Computed values

clean molybdenum (110) surface, reaction FC6H4NH2 → C6H5FN* + H* (by C-H scission), 1.12 nm² cell, gas at 10 Pa by transition-state theory on rev-vdW-DF2//r²SCAN+rVV10 (remark: this method missed its lab check on sticking probabilities; with estimated vibrations) => log10 of the rate constant of the reaction from the adsorbed state in s⁻¹ (250 °C) 6.4
clean ruthenium (0001) surface, reaction HfCpCl3 → Hf(C5H5)Cl2* + Cl* (HfCpCl3 = trichloro(cyclopentadienyl)hafnium) at a full inhibitor layer of butanethiol (bound by BuSH → C4H9S* + ½ H2; 5.7 per nm²), less one molecule per cell,, 1.57 nm² cell, gas at 10 Pa by transition-state theory on rev-vdW-DF2//r²SCAN+rVV10 (remark: not checked against measurements; from a constrained structure, not a true saddle; the inhibitors move aside, over an unknown barrier; the top may be a constrained point on the way into the layer; with estimated vibrations) => log10 of the rate constant of the reaction from the adsorbed state in s⁻¹ (250 °C) -0.2
amorphous HfO2 with 6.7 OH per nm², reaction O-H* + HfCp2Cl2 → O-Hf(C5H5)2Cl* + HCl (HfCp2Cl2 = dichlorobis(cyclopentadienyl)hafnium) at a full inhibitor layer of aniline (bound by aniline + OH* → C6H6N* + H2O; 4.2 per nm²), 1.19 nm² cell, gas at 10 Pa by transition-state theory on optB88-vdW//r²SCAN+rVV10 (remark: not checked against measurements; from a constrained structure, not a true saddle; one patch of a glass that a learned potential made; with estimated vibrations) => log10 of the rate constant of the reaction from the adsorbed state in s⁻¹ (250 °C) -30.5
β-Si3N4(0001) functionalized with Si-H (6.0 nm⁻²) and NH (6.0 nm⁻²), reaction Si-H* + SiMe3(NMe2) → Si-SiMe3* + HNMe2 (SiMe3(NMe2) = (dimethylamino)trimethylsilane), 1.50 nm² cell, gas at 10 Pa by transition-state theory on rev-vdW-DF2//r²SCAN+rVV10 (remark: this method missed its lab check on sticking probabilities; with estimated vibrations) => log10 of the rate constant of the reaction from the adsorbed state in s⁻¹ (250 °C) -13.4
amorphous SiO2 with 4.1 OH per nm², reaction O-H* + Ru(EtCp)2 → O-Ru(EtCp)* + EtCpH (Ru(EtCp)2 = bis(ethylcyclopentadienyl)ruthenium) at a full inhibitor layer of butyltrihydroxysilane (bound by Si(nBu)(OH)3 + H* → SiC4H11O2* + H2O; 2.8 per nm²), 1.45 nm² cell, gas at 10 Pa by transition-state theory on optB88-vdW//r²SCAN+rVV10 (remark: not checked against measurements; from a constrained structure, not a true saddle; one patch of a glass that a learned potential made; the slab has a lower form; with estimated vibrations) => log10 of the rate constant of the reaction from the adsorbed state in s⁻¹ (250 °C) -17.6
amorphous Al2O3 with 7.2 OH per nm², reaction O-H* + Mo(PhEt)2 → O-Mo(PhEt)(PhEt·H)* (Mo(PhEt)2 = bis(ethylbenzene)molybdenum) at a full inhibitor layer of acetic acid (bound by AcOH + OH* → C2H3O2* + H2O; 5.4 per nm²), 1.11 nm² cell, gas at 10 Pa by transition-state theory on HSE06-D3(BJ)//r²SCAN+rVV10 (remark: not checked against measurements; an unconfirmed saddle; one patch of a glass that a learned potential made; the reference layer relaxed to a lower form; the slab has a lower form; with estimated vibrations) => log10 of the rate constant of the reaction from the adsorbed state in s⁻¹ (250 °C) -37.7
amorphous WO3 with an OH density of 4.1 nm⁻², as a model of native W oxide, reaction [C2H3O2]* + MoO2Cl2 → Cl* + [C2H3O2]MoO2Cl at a full inhibitor layer of acetic acid (bound by AcOH + OH* → C2H3O2* + H2O; 3.4 per nm²), 1.46 nm² cell, gas at 10 Pa by transition-state theory on HSE06-D3(BJ)//r²SCAN+rVV10 (remark: not checked against measurements; one patch of a glass that a learned potential made; with estimated vibrations) => log10 of the rate constant of the reaction from the adsorbed state in s⁻¹ (400 °C) -4.1
hydroxylated monoclinic ZrO2(-111), with 4.5 bridging OH per nm², carrying the product of O-H* + RuO4 → O-RuO3(OH)*, reaction RuO3(OH)* + H2 → RuHO3* + H2O, 1.33 nm² cell, gas at 10 Pa by transition-state theory on rev-vdW-DF2//r²SCAN+rVV10 (remark: not checked against measurements; with estimated vibrations) => log10 of the rate constant of the reaction from the adsorbed state in s⁻¹ (250 °C) 1.4
bare W(110), reaction HfCp2Me2 → Hf(C5H5)2Me* + Me* (HfCp2Me2 = bis(cyclopentadienyl)dimethylhafnium) at a full inhibitor layer of acetic acid (bound by AcOH → C2H3O2* + ½ H2; 7.4 per nm²), 1.48 nm² cell, gas at 10 Pa by transition-state theory on optB88-vdW//r²SCAN+rVV10 (remark: not checked against measurements; from a constrained structure, not a true saddle; with estimated vibrations) => log10 of the rate constant of the reaction from the adsorbed state in s⁻¹ (250 °C) -56.4
clean TiN(100) surface, reaction MoF6 → MoF6* (between the inhibitors) at a full inhibitor layer of aniline (bound by aniline → C6H6N* + ½ H2; 4.5 per nm²), 1.78 nm² cell, gas at 10 Pa by transition-state theory on rev-vdW-DF2//r²SCAN+rVV10 (remark: not checked against measurements; from a constrained structure, not a true saddle; the adsorbed precursor is ionized, so this holds only at about one per cell; the top may be a constrained point on the way into the layer; with estimated vibrations) => log10 of the rate constant of the reaction from the adsorbed state in s⁻¹ (400 °C) -1.1
bare Cu(111), reaction HfCp(NMe2)3 → Hf(C5H5)(NMe2)2* + NMe2* (HfCp(NMe2)3 = (cyclopentadienyl)tris(dimethylamido)hafnium), 0.88 nm² cell, gas at 10 Pa by transition-state theory on rev-vdW-DF2//r²SCAN+rVV10 (remark: this method missed its lab check on sticking probabilities; crowded by its periodic images) => log10 of the rate constant of the reaction from the adsorbed state in s⁻¹ (250 °C) 6.1
Cu2O(100) model of the Cu native oxide, with 5.6 bridging OH sites per nm², reaction O-[C4H12NSi]* + MoCl5 → O-MoCl4* + [C4H12NSi]Cl at a full inhibitor layer of bis(dimethylamino)dimethylsilane (bound by SiMe2(NMe2)2 + H* → SiC4H12N* + C2H7N; 1.4 per nm²), less one molecule per cell,, 1.43 nm² cell, gas at 10 Pa by transition-state theory on optB88-vdW//r²SCAN+rVV10 (remark: not checked against measurements; with estimated vibrations) => log10 of the rate constant of the reaction from the adsorbed state in s⁻¹ (400 °C) -8.2
non-crystalline TiO2 with 4.1 surface OH groups per square nanometer, reaction O-[C4H12NSi]* + Ti(NMe2)4 → O-Ti(NMe2)3* + [C4H12NSi]NMe2* (Ti(NMe2)4 = tetrakis(dimethylamido)titanium) at a full inhibitor layer of bis(dimethylamino)dimethylsilane (bound by SiMe2(NMe2)2 + H* → SiC4H12N* + C2H7N; 2.0 per nm²), 1.46 nm² cell, gas at 10 Pa by transition-state theory on rev-vdW-DF2//r²SCAN+rVV10 (remark: not checked against measurements; from a constrained structure, not a true saddle; one patch of a glass that a learned potential made; the true top may be higher; with estimated vibrations) => log10 of the rate constant of the reaction from the adsorbed state in s⁻¹ (250 °C) -5.5
model of the native oxide film on cobalt, wurtzite CoO(0001) with bridging OH at a surface density of 5.7 nm⁻², reaction [C5H7O2]* + Ru(EtCp)2 → EtCp* + [C5H7O2]Ru(EtCp)* (Ru(EtCp)2 = bis(ethylcyclopentadienyl)ruthenium) at a full inhibitor layer of acetylacetone (enol) (bound by Hacac + OH* → C5H7O2* + H2O; 2.8 per nm²), 1.40 nm² cell, gas at 10 Pa by transition-state theory on optB88-vdW//r²SCAN+rVV10 (remark: not checked against measurements; a structure isn't fully relaxed; from a constrained structure, not a true saddle; this method nearly closes the oxide's gap; with estimated vibrations) => log10 of the rate constant of the reaction from the adsorbed state in s⁻¹ (250 °C) -43.4
Si(100)-2×1:H, with a single H on every dimer atom, reaction Si-H* + Hf(NMe2)4 → Si-Hf(NMe2)3* + HNMe2 (Hf(NMe2)4 = tetrakis(dimethylamido)hafnium) at a full inhibitor layer of butylphosphonic acid (bound by BuPO3H2 + H* → PC4H10O3* + H2; 5.1 per nm²), less one molecule per cell,, 1.18 nm² cell, gas at 10 Pa by transition-state theory on rev-vdW-DF2//r²SCAN+rVV10 (remark: not checked against measurements; a structure isn't fully relaxed; a surface atom is drawn up, over an unknown barrier; from a constrained structure, not a true saddle; its electronic state is in doubt; other bonds change too; with estimated vibrations) => log10 of the rate constant of the reaction from the adsorbed state in s⁻¹ (250 °C) -56.3